First-principles data

HSE06-D3(BJ)//r²SCAN+rVV10 predicts that the reaction O-H* + SiMe2(NMe2)2 → O-SiMe2(NMe2)* + HNMe2 (first ligand exchange) on hydroxylated monoclinic HfO2(-111) surface with terminal and bridging OH densities of 2.3 and 2.3 nm⁻², respectively (in-plane supercell area 1.31 nm²) (remark: r2SCAN+rVV10 missed its lab check on barriers; a higher saddle may lie on the way; a lower path may exist; other bonds change too; the barrier may be largely the molecule's release from another site) has an activation energy of the reverse reaction starting from the adsorbed products of 1.42 eV.
a collision-limit estimate on ωB97M-V//PBE0-D3(BJ) gives the gas-phase reaction CuBr → Cu + Br (remark: not checked against measurements) a log10 of the upper-bound first-order rate constant (s⁻¹) in the high-pressure limit at 200 °C of -20.7, a log10 of the upper-bound first-order rate constant (s⁻¹) in the high-pressure limit at 300 °C of -14.5 and a log10 of the upper-bound first-order rate constant (s⁻¹) in the high-pressure limit at 400 °C of -10.2.
rev-vdW-DF2 predicts that surface-bound TaF2 on silicon-terminated TaSi2(10-12) has a nearest-neighbour Ta_ads–Si_surf distance of 2.60 Å, a d_min(Ta_ads-Ta_surf) of 3.27 Å and a Ta–F bond length in the adsorbate of 1.90 Å.
r2SCAN predicts that vacancy-trapped hydrogen in hexagonal Ru (space group P63/mmc) (hydrogen with 3 Ru in its first coordination shell) has a H vibrational energy ħω (lowest of three modes, frozen host lattice) of 102 meV, a second-lowest of the three local vibrational mode energies of H (host atoms fixed) of 102 meV and a ħω_max of the three H modes (fixed host) of 144 meV.
r²SCAN-D4/SMD//B3LYP-D4 with 12 explicit outer waters gives the aqueous binding of C2O4²⁻ to [Pb(H2O)6]²⁺ yielding [Pb(C2O4)(H2O)3] + 3 H2O (ligand, in any protonation state: oxalate) (remark: the same calculation in ωB97M-V/SMD missed its lab check; the method's mean absolute error on like measurements is 1.9 log units) a log K for binding at 25 °C of 8.1.
PBEsol ΔSCF on r²SCAN+rVV10 geometries predicts that a C atom (in CO2; bonded to 2 O, and to Si of the surface) of reacted CO2 (inserted into a surface Si-Si bond) on Si(100)-(2×1):H,OH with one of each on every dimer and all OH along the same edge of the row (coverage 0.85 × 10¹⁴ cm⁻²) (remark: not checked against measurements; other products may be lower; less sure, as electrons probably drifted into a level that the hole pulls down) has a C 1s chemical shift referenced to the carbon atom bonded to 2 O in the free CO2 molecule of -5.53 eV.
PBE0-D3(BJ)/SMD//B3LYP-D4 with no outer waters predicts that the aqueous conversion of [Al(C2H5NO2)(OH)(H2O)4]²⁺ (octahedral, singlet, ligand bound by 1 carboxyl O, protonated at amine N) to [Al(C2H5NO2)(OH)(H2O)3]²⁺ (trigonal bipyramidal, singlet, ligand bound by 1 carboxyl O, protonated at amine N) (balanced by liquid water; ligand, in any protonation state: glycinate) (remark: not checked against measurements) has a standard Gibbs energy change (ΔG°, 25 °C) of 16.7 kJ mol⁻¹.
ωB97X-D3(BJ) predicts that gaseous InOBr (name: bromooxoindium) has a net atomic charge of indium in the Hirshfeld scheme of 0.68 e, a net atomic charge of oxygen in the Hirshfeld scheme of -0.53 e and a net atomic charge of bromine in the Hirshfeld scheme of -0.15 e.
rev-vdW-DF2 predicts that C2H5_ad → CH3CH_ad + H_ad on PtSi (011) (Si-terminated, axes b < a < c) (remark: this method missed its lab check) has an intrinsic activation energy of the surface step, from the adsorbed reactant of 1.79 eV.
B2GP-PLYP-D3(BJ)//ωB97X-D3(BJ) gives gaseous MoCl2I⁺ (triplet, cation of: dichloroiodomolybdenum) (remark: the singlet is spin-contaminated, so the true gap is probably about twice this) a ΔE(triplet → singlet) excluding zero-point energy of 0.25 eV.
harmonic transition-state theory on r²SCAN+rVV10//rev-vdW-DF2 gives the reaction MoO(HCl)NCl3* → MoONCl3* + HCl* on Mo/N-terminated β-Mo2N(001) (remark: the same calculation in rev-vdW-DF2 missed its lab check on barriers; a lower minimum than the products' lies just after the saddle; only an estimate, as no saddle converged) a lg(k_rev/s⁻¹) at 300 °C, site-normalised, unit coverages of 9.1.
HSE06 on r²SCAN geometries gives GaN (P63mc) with Mg on 2.78% of the Ga sites (1.2×10²¹ cm⁻³) (periodic array of neutral dopants, at the undoped r2SCAN lattice, no spin-orbit coupling) (remark: this method missed its lab check) a conductivity effective mass along c for the undoped host with rigid bands at the same hole concentration of 1.34 m_0 and an optical mass m*_opt normal to c (undoped host, rigid bands, same hole concentration) of 1.37 m_0.
ωB97X-D3(BJ) predicts that the gas-phase reaction HfCp2Cl2 + Si(OH)(CH3)(OSiH3)2 → Hf(OSi(CH3)(OSiH3)2)Cp2Cl + HCl (second reactant: a molecular model of a silanol beside a methyl; surface modeled: a low-k organosilicate) has a reaction entropy ΔS_r (298 K, 1 bar) of -64.7 J/(mol K) and a zero-point energy difference (products minus reactants) of -8.8 kJ mol⁻¹.
HSE06 gives the point defect H_As in cubic Al1 As4 In3 (space group P-43m) (atomically ordered alloy) a highest stable defect charge state of 2 e and a lowest stable defect charge state of 0.00 e.
r²SCAN + T-matrix and Boltzmann transport gives Pt on C's site in 3C-SiC (space group F-43m) (charge +2, no free-carrier scattering) (remark: this method missed its lab check on dopants that give free carriers; the defect's scattering is probably a little low) a lattice thermal conductivity at 300 K for a defect concentration of 1 × 10¹⁷ cm⁻³ of 502 W m-1 K-1, a lattice component of the thermal conductivity at 300 K with 1 × 10¹⁸ defects per cm³ of 483 W m-1 K-1, a phonon thermal conductivity at 300 K and a defect density of 1 × 10¹⁹ cm⁻³ of 383 W m-1 K-1 and a lattice thermal conductivity at 300 K for a defect concentration of 1 × 10²⁰ cm⁻³ of 166 W m-1 K-1.
rev-vdW-DF2 predicts that copper (111) substrate carrying an adsorbed layer of atomic fluorine (slab cell with a surface area of 0.9 nm²) has a mean reaction energy per adsorbate for forming the adlayer from F2(g), at 1.1 nm⁻² of -2.89 eV, a mean reaction energy per adsorbate for forming the adlayer from F2(g), at 4.4 nm⁻² of -2.87 eV, a mean reaction energy per adsorbate for forming the adlayer from F2(g), at 6.7 nm⁻² of -2.83 eV, a mean reaction energy per adsorbate for forming the adlayer from F2(g), at 8.9 nm⁻² of -2.78 eV, a mean reaction energy per adsorbate for forming the adlayer from F2(g), at 11.1 nm⁻² of -2.67 eV and a mean reaction energy per adsorbate for forming the adlayer from F2(g), at 13.3 nm⁻² of -2.51 eV.
optB88-vdW//rev-vdW-DF2 gives AlHI* → AlH* + I* on the Al-terminated Al3Ti(110) surface (remark: the same calculation in rev-vdW-DF2 missed its lab check; the top lies below the separated reactants or products) an intrinsic activation energy of the surface step, from the adsorbed reactant of 0.11 eV.
BEEF-vdW on rev-vdW-DF2 geometries predicts that an ordered monolayer of the aminosilane C16H21NSi (O-H* + R-SiMe2(NMe2) → O-SiMe2R* + HNMe2, R = biphenyl-4-yl) on β-Si3N4(0001) with 6.0 OH and 6.0 NH per nm² (2 molecules per nm², 1 per cell) (remark: this kind of calculation missed its lab check; such changes were mostly too negative) has a vacuum level shift ΔE_vac on coating, excluding band bending of -1.19 eV.
rev-vdW-DF2 predicts that the elementary step AlBrCl2* → AlBrCl* + Cl* at the Al/Sc-terminated (111) surface of Al3Sc (remark: this method missed its lab check) has an intrinsic activation energy of the surface step, from the adsorbed reactant of 0.19 eV and a transition-state level on the energy profile, with the gas-phase reactant as zero of -1.77 eV.
HSE06 + Boltzmann transport with a constant mean free path predicts that hexagonal Ca1 Pt2 (space group P63/mmc) (cell and coordinates from the r²SCAN meta-GGA) (remark: not checked against measurements) has a transverse orbital magnetoresistance Δρ/ρ at Bλ = 100 T nm (averaged over three axes) of 1.9 %, a transverse orbital magnetoresistance Δρ/ρ at Bλ = 1000 T nm (averaged over three axes) of 59 %, a relative resistivity change from orbital motion in a longitudinal magnetic field, averaged over three axes at Bℓ = 100 T nm of 0.82 % and a relative resistivity change from orbital motion in a longitudinal magnetic field, averaged over three axes at Bℓ = 1000 T nm of 12 %.
r2SCAN predicts that bulk GaAs (F-43m) in which 1.56% of the arsenic sites are occupied by selenium (impurity density 3.4×10²⁰ cm⁻³) (periodic neutral impurities, r2SCAN lattice of the undoped host, spin-orbit coupling neglected) (remark: not checked against measurements; the sampled k-points may miss some valleys) has a Fermi energy E_F above the conduction-band minimum (CBM) of 0.648 eV.
HSE06 predicts that the point defect Ti_Hf in tetragonal Hf1 O4 Si1 (space group I41/amd) (remark: this charge state isn't settled) has a r_min(Ti–O), charge state q = +2 of 1.89 Å, a distance of the Ti atom from the lattice site, charge +2 of 0.30 Å, a r_min(Ti–O), charge state q = 0 of 2.04 Å, a distance of the Ti atom from the lattice site, charge 0 of 0.00 Å, a r_min(Ti–O), charge state q = -1 of 2.12 Å and a distance of the Ti atom from the lattice site, charge -1 of 0.00 Å.
r2SCAN predicts that orthorhombic Au1 La1 (space group Cmcm) (DFT-r2SCAN optimised structure, a_0 < c_0 < b_0) has a Sharvin conductance per unit area through the (111) plane of 0.479 ×10¹⁵ S/m².
r²SCAN+rVV10 gives anatase TiO2 with 1 Ca for Ti and 2 Ta for Ti in 8 formula units (lowest arrangement found, stress-free, space group P1) (remark: not checked against measurements) a maximum O displacement from the ideal position of 0.69 Å.